First-principles data

## spinel zinc gallate, (310)-oriented surface
DFT (r2SCAN) results
remark: may be polar
surface energy: 1.60 J/m2

## YTh2C6 in C2/c
DFT-PBEsol results
bulk modulus: 121 GPa

## SnPtLi2 in #216, (331)-oriented surface
r2SCAN+rVV10 results
surface energy: 1.07 J/m2

## Zr2N in P42/mnm, (310) surface
DFT (r2SCAN) results
surface energy: 2.19 J/m2

## BeAg11Mg4 in #63
DFT (r2SCAN) results
volume: 17.0 Å³/atom

## PbBiO5I in #39
r2SCAN+rVV10 results
bulk modulus: 34 GPa

## Mg2Al6B2C5 in R-3c, (11-20) surface
DFT (r2SCAN) results
surface energy: 1.32 J/m2

## beta-NaFeO2-type lithium gallium selenide
an optimally tuned hybrid (PBE-based) results
tuned share of exact exchange at short range: 36.8 %
spread of the Wannier function that it's tuned on: 2.22 Å²